Computed values

Task: estimate the LAK on r2SCAN geometries result for an O atom (bonded to 1 Ga and 2 Zn; 3.96 Å from the defect) at an O vacancy (charge +2; the missing O was bonded to 4 Zn; nearest metals Zn at 2.1 Å, Zn at 2.4 Å, Zn at 2.6 Å, Zn at 3.0 Å and Ga at 3.2 Å) in non-crystalline Ga-Zn oxide of metal composition Ga:Zn = 1:5 (remark: such values missed their lab check; a learned potential made the glass; includes a lasting rearrangement of the glass).
Answer: quadrupole coupling C_Q of ¹⁷O 3.11 MHz

Task: estimate the HSE06 on r2SCAN geometries result for an In atom (bonded to 6 O; 3.95 Å from the defect) at an O vacancy with one H 3.3 Å away (charge -1; as H on metal; the missing O was bonded to 3 In; the metals nearest to the vacant site are In at 1.4 Å, In at 1.9 Å, In at 2.3 Å, In at 3.1 Å and In at 3.8 Å) in amorphous form of In2O3 (remark: such values missed their lab check, which had only other elements; a learned potential made the glass; metals trap two of the electrons, and in HSE06 such forms are almost never as stable as charge +1).
Answer: quadrupole coupling C_Q of ¹¹⁵In 23 MHz

Q: What does r2SCAN give for the metal atom (of those within 4 Å) whose 1s level changes most at an O vacancy (charge +2) in amorphous In-Ga-Zn-O (In:Ga:Zn = 2:1:2) (remark: such values missed their lab check; a learned potential made the glass; some sites include a lasting rearrangement of the glass)?
A: The size of the quadrupole coupling C_Q of ⁷¹Ga (mean over 4 sites where that is Ga) is 22.7 MHz, the size of the quadrupole coupling C_Q of ⁷¹Ga (lowest of 4 sites where that is Ga) is 18.1 MHz, the size of the quadrupole coupling C_Q of ⁷¹Ga (highest of 4 sites where that is Ga) is 34.9 MHz and the scatter (1σ) of the size of the quadrupole coupling C_Q of ⁷¹Ga (over 4 sites where that is Ga) is 8.1 MHz.

Q: What does rev-vdW-DF2//r2SCAN+rVV10 give for the reaction O-H* + ZnMe2 → O-ZnMe* + CH4 (first ligand exchange) on a-InGaZnO4 surface with an areal OH density of 6.9 × 10¹⁴ cm⁻² (1.16 nm² surface cell) (remark: not checked against measurements; one patch of a glass that a learned potential made)?
A: The adsorption energy before reaction (negative if bound) is -0.73 eV, the reaction energy (from the separated reactants to the separated products) is -1.16 eV, the reaction energy (from the separated reactants to the separated products, at the best site found) is -1.34 eV, the reaction energy (from the separated reactants to the adsorbed products, before desorption) is -1.35 eV and the desorption energy of the gaseous product is 0.19 eV.

Q: What does ωB97M-V/C-PCM//B3LYP-D4 give for acidic In–O hydrolysis (cluster: InF2(H2O)-OIn(OH)2(H2O), model for: In2O3, etchant: aq. H3O⁺) (3 additional explicit water molecules, 1 M etchant, hydrolysis) (remark: this method missed its lab check; the change with temperature is unreliable; the metal has fewer neighbors than in many solids, so may react far more easily than its film; the metal may hold too few waters; ωB97M-V's barriers on metals are below measured ones; forms with a further bridge, which can be much lower, were left out)?
A: The log10 of the Eyring rate per bond in s⁻¹ (80 °C, 1 mol/L of etchant) is 4.9 and the log10 of the Eyring rate per bond in s⁻¹ (160 °C, 1 mol/L of etchant) is 6.2.

Q: What does rev-vdW-DF2 give for atomic O adsorbate on Si-terminated IrSi(011), indexed with b < a < c, with a preadsorbed Si density of 15.3 per nm² (1.57 nm² surface supercell) (remark: this method missed its lab check on clean surfaces; the layer is metastable)?
A: The formation energy (against H2O(g) and H2(g)) is -1.48 eV and the change in adsorption energy from the clean surface (positive if weaker) is -1.65 eV.

Q: What does HSE06 ΔSCF on r2SCAN+rVV10 geometries give for a surface Ga atom (bonded to 3 O, and to I of the adsorbate; 0.1 Å below the adsorbate-free surface's top heavy atom; one of 2 alike) beside reacted SiH2I2 (split into SiH2 (on O) and 2 × I (on Ga)) on pristine β-Ga2O3(010) (coverage = 0.73/nm2) (remark: its lab check passed, but had no case like this; the surface is metastable, as it has a lower form; other products may be lower)?
A: The core-level Ga 2p3/2 binding-energy shift (relative to the substrate's own line) is 0.43 eV.

Q: What does HISS give for a C vacancy with added 2 H near the interface of SiO2 on the polar faces of 4H-SiC (3.8 Å into the 4H-SiC from interface 1, the Si face, (0001), of 4H-SiC against SiO2) (remark: one site in one model; not checked against measurements)?
A: The passivation reaction energy (negative if exothermic) exchanging atoms with H2 molecules (Fermi level at mid-gap of 4H-SiC) is -0.51 eV.

Task: estimate the PBEsol result for the Σ9(221)[1-10] STGB in CsCl-type RuAl with Mn substituted for Ru (solute concentration per unit boundary area: 1.25 nm⁻²).
Answer: magnetic moment of the Mn solute 3.05 μB

Q: What does DD-PBE0 on HSE06 geometries give for the Hf(Al)-Cl(O) associate in α-aluminum(III) oxide (R-3c) (charge +1, spin 1/2, about C1 symmetry, nucleus: Hf with 5 O at 2.00 to 2.22 Å and 1 Cl at 2.37 Å, part of the defect and with the most spin) (remark: hardly checked against measurements for such a metal; the orbital term is left out, and may be large; the isotropic part lacks core polarization)?
A: The isotropic ¹⁷⁷Hf hyperfine coupling a is -77.0 MHz and the axial ¹⁷⁷Hf hyperfine coupling b (A∥ = a + 2b) is -18.2 MHz.

Task: estimate the RPBE//rev-vdW-DF2 result for an overlayer of CO on Al-terminated NiAl(100) (1.0 nm² surface supercell) (remark: not checked against measurements; at best metastable in rev-vdW-DF2; a forced packing, past saturation).
Answer: mean adsorption energy per adsorbate (negative if bound) (14.1 per nm²) -0.09 eV and mean adsorption energy per adsorbate (negative if bound) (16.1 per nm²) 0.26 eV

Task: estimate the HSE06+D3(BJ) result for V_O near the a-HfO2/1L-MoS2 interface (6.1 Å deep in the a-HfO2 layer measured from interface 2, bonded to 3 Hf) (remark: one site in one model; one charge is only metastable; this method missed its lab check).
Answer: transition level above valence band of monolayer MoS2 (+1/0) 3.07 eV, transition level below conduction band of monolayer MoS2 (+1/0) -0.95 eV, transition level above valence band of amorphous HfO2 (+1/0) 3.94 eV and transition level below conduction band of amorphous HfO2 (+1/0) 1.61 eV

Q: What does HSE06 give for interstitial Si in 3C-SiC (F-43m) (3C polytype, charge +2, spin 1, about C3v symmetry) (remark: the ground state is unsure; the cell is far too small for this state)?
A: The net spin on all the C atoms is 0.44 electrons and the net spin on all the Si atoms is 1.56 electrons.

Task: estimate the TASK result for near-interface H interstitial in Al2O3/Si(001) (0.8 Å on the a-Al2O3 side of interface 2, the lower (001) face of Si, +1 state bonded to 1 O, -1 state bonded to 1 Si) (remark: one site in one model; shallow levels aren't counted; its depth differs with its charge).
Answer: stable charge across the gap of Si -1 e

Q: What does r2SCAN molecular dynamics give for the recoil ejection of WF from the surface of (110) surface of tungsten, initially bare, with 1.2 fluorine atoms added per square nanometer (WF incl. shared ligands, outward surface-normal recoil of 11.43 eV (one trajectory), 10 W-W and 1 F-W surface bonds, W 1.62 Å below the top atom, 0.85 nm² cell, 0 K)?
A: The force pulling the WF back (at 173.58 fs) is 1.19 eV/Å and the force pulling the WF back (at 229.16 fs) is 0.58 eV/Å.

Q: What does PBEsol give for Bi_6 cluster supported on a MoTe2 monolayer (lowest-energy isomer identified, without surface reaction) (remark: the same calculation in r2SCAN+rVV10 missed its lab check)?
A: The binding energy per atom against isolated adatoms (positive if bound) is 2.02 eV, the energy to detach one atom as an isolated adatom is 2.46 eV, the binding energy per atom against free atoms (positive if bound) is 2.48 eV, the energy to split into adsorbed clusters of 4 and 2 atoms is 1.53 eV and the energy to split into adsorbed clusters of 3 and 3 atoms is 2.48 eV.

Q: What does PBEsol on r2SCAN geometries give for an added Zr atom in a-W2C (starting positions at the largest voids, after relaxation, mean over sites) (remark: not checked against measurements; a learned potential made the glass; an estimate, as the glass settled further at some sites)?
A: The solution energy (against bulk Zr) is -0.41 eV.

Task: estimate the HSE06 result for a Ga vacancy with added 2 H near the interface of SiO2 on the polar faces of GaN (in the GaN, 3.3 Å away from interface 1 with SiO2, gallium face (0001)) (remark: one site in one model; the defect moves or rebonds away from this site; a broken-symmetry spin state; not checked against measurements).
Answer: binding energy (positive if bound) relative to 2 separate atoms of interstitial H 4.8 Å into the GaN (Fermi level at the VBM of GaN) 1.60 eV

Task: estimate the r2SCAN ΔSCF result for the Sn(Ge)-Sb(Si) associate in zinc-blende SiGe (an ordered alloy, charge +1, atom: Sn with 3 Si at 2.53 Å and 1 Sb at 2.75 Å, part of the defect) (remark: such values missed their lab check, which had only other elements; the reference defect: metastable, as the same atoms form a lower defect; one k-point can split like atoms by about 0.3 eV).
Answer: core-level Sn 3d binding-energy shift (relative to Sn on Ge's site at charge 0) 0.51 eV, initial-state part of the Sn 3d shift (relative to Sn on Ge's site at charge 0) 0.53 eV and final-state (screening) part of the Sn 3d shift (relative to Sn on Ge's site at charge 0) -0.02 eV

Task: estimate the PBEsol on HSE06 geometries result for the V(La)-Hf(La) associate in hexagonal lanthanum sesquioxide (charge -1, spin 1/2, about C1 symmetry, nucleus: La with 7 O at 2.35 to 2.77 Å, 2.5 Å from the atom with the most spin) (remark: this charge is never the stable one; not fully relaxed; the isotropic part lacks core polarization).
Answer: isotropic ¹³⁹La hyperfine coupling a 29.6 MHz and axial ¹³⁹La hyperfine coupling b (A∥ = a + 2b) 18.9 MHz

Task: estimate the transition-state theory on r2SCAN+rVV10 with PBEsol's prefactor result for an isolated Pt adatom at the A-type step (square microfacet) of Ru(0001) (remark: this method missed its lab check on barriers; the slab's magnetism may be an artefact).
Answer: rate per path of hopping on the terrace (25 °C) 6.3e+06 s⁻¹, rate per path of hopping on the terrace (100 °C) 8e+07 s⁻¹, rate per path of hopping on the terrace (250 °C) 1.5e+09 s⁻¹ and rate per path of hopping on the terrace (400 °C) 7.3e+09 s⁻¹

Q: What does r2SCAN on r2SCAN+rVV10 geometries give for an N atom (in C6H18N3Sn; bonded to 2 C and Sn, and to Ti of the surface; one of 3 alike) of the adsorbed product of the step Sn(NMe2)4 → Sn(NMe2)3* + NMe2* on pristine TiN (100) facet (coverage = 0.86/nm2) (remark: the product may have lower forms; the hole is probably overscreened in this small cell)?
A: The Bader charge of N (with the core hole, counting its charge) is -1.18 e and the adsorbate's gain of Bader electrons with the core hole (which overstates the charge transfer) is 0.50.

Q: What does LDA give for Li and Si co-doped wurtzite AlN (12.5% and 25% of cation sites, respectively) (σ = 0, Al30Si12Li6N48 SQS (one configuration), homogeneous P reversal, wurtzite → h-BN-like → inverted wurtzite) (remark: the same calculation in r2SCAN+rVV10 missed its lab check; real films switch at far lower fields)?
A: The intrinsic coercive field from the path's steepest slope (forward) is 26.3 MV/cm and the intrinsic coercive field from the path's steepest slope (backward) is 26.1 MV/cm.

Q: What does LAK on r2SCAN geometries give for an In atom (bonded to 6 O; to 5 O without the defect; 2.62 Å from the defect) at two interstitial H from a split H2 (charge 0; as one H on metal and a hydroxyl; the metals nearest to either H are In at 1.8 Å, In at 2.6 Å, In at 2.6 Å, In at 2.6 Å and In at 2.7 Å) in amorphous In-Ga-Zn-O (In:Ga:Zn = 4:1:1) (remark: such values missed their lab check, which had only other elements; a learned potential made the glass)?
A: The quadrupole coupling C_Q of ¹¹⁵In is -159 MHz.

Task: estimate the PBE0-D3(BJ)/SMD//B3LYP-D4 with no outer waters result for the aqueous equilibrium [Fe(C2H3O2)(H2O)5]⁺ + C2H3O2⁻ ⇌ [Fe(C2H3O2)2(H2O)4] + H2O (ligand, in any protonation state: acetate) (remark: the same calculation in ωB97M-V/SMD missed its lab check; the method's mean absolute error on like measurements is 10.0 log units).
Answer: log10 of the binding constant at 25 °C 5.7

Q: What does DD-r2SCAN give for Al on Si's site next to P on Si's site in HfSiO4 (I41/amd) (in its lowest form at each charge) (remark: the supercell may bias an open shell's anisotropy; not checked against measurements)?
A: The lowest principal value of the elastic dipole (positive if it expands the crystal) (charge +1, Fermi level at the valence band top) is 1.2 eV, the middle principal value of the elastic dipole (positive if it expands the crystal) (charge +1, Fermi level at the valence band top) is 6.2 eV and the highest principal value of the elastic dipole (positive if it expands the crystal) (charge +1, Fermi level at the valence band top) is 9.4 eV.

Q: What does HSE06 give for the point defect Fe(i) in yttrium aluminum garnet (Y3Al5O12) (remark: a lower state may be missing; this method missed its lab check on levels)?
A: The zero phonon line (electron capture at charge +3) is 4.36 eV, the relaxation energy (electron capture at charge +3) is 1.19 eV, the mean phonon energy (electron capture at charge +3) is 78 meV, the lower bound on the Huang Rhys factor (electron capture at charge +3) is 15.3, the classical barrier to nonradiative capture (electron capture at charge +3) is 2.11 eV and the emission peak if radiative (electron capture at charge +3) is 3.17 eV.

Q: What does HSE06 give for a vacancy of Hf next to a vacancy of O in monoclinic HfO2 (P21/c) (on the O site with 3 Hf neighbours at a mean 2.08 Å, net spin 0 μB at charge 0 and 1 μB at charge -1, in a metastable form at charge 0) (remark: one charge is never the lowest (negative U); the carrier changes its orbital on the way; one vibration describes it poorly; from an extrapolated curve; such barriers missed their lab check, and real ones can be far lower)?
A: The classical capture barrier from the configuration-coordinate curves (electron capture at charge 0) is 0.01 eV and the Marcus capture barrier (electron capture at charge 0) is 0.01 eV.

Q: What does rev-vdW-DF2 give for solid In2(hmds)4Cl2 (P-1 phase, molecular solid, 2 formula units in each primitive cell)?
A: The density is 1.385 g/cm³.

Q: What does HSE06 (partly with r2SCAN force constants) + T-matrix and Boltzmann transport give for B on In's site in wurtzite InN (P63mc) (charge +1, 1 unpaired electron, B relaxed off the site, no free-carrier scattering, averaged over directions) (remark: the same calculation in r2SCAN missed its lab check on dopants that give free carriers; the defect's scattering is probably a little low; leaves out scattering by the defect's spin or reorientation; from a small supercell, whose images affect the defect strongly)?
A: The threshold defect concentration (lowering the lattice thermal conductivity at 300 K by 10%) is 3.3e+18 cm⁻³ and the threshold defect concentration (lowering the lattice thermal conductivity at 300 K by 50%) is 4.9e+19 cm⁻³.

Q: What does DD-PBE0 on HSE06 geometries give for the Cr(i)-Zn(Si) associate in diamond cubic elemental silicon (charge +1, spin 3/2, about C3v symmetry, nucleus: Zn with 4 Si at 2.28 to 2.55 Å and 1 Cr at 2.45 Å, part of the defect, 2.45 Å from the atom with the most spin) (remark: may be spin-contaminated)?
A: The quadrupole coupling eQVzz/h of ⁶⁷Zn is -50.0 MHz and the net spin on the atom (in its Voronoi cell) is -0.097 electrons.

Task: estimate the r2SCAN result for one N atom captured by the Si monovacancy in nickel disilicide (Fm-3m) (N coordinated by 3 Si and 1 Ni) (remark: not checked against measurements).
Answer: binding energy of interstitial N to the vacancy (positive if they attract, without zero-point energy) 0.21 eV and binding energy of interstitial N to the vacancy (positive if they attract, with zero-point energy) 0.21 eV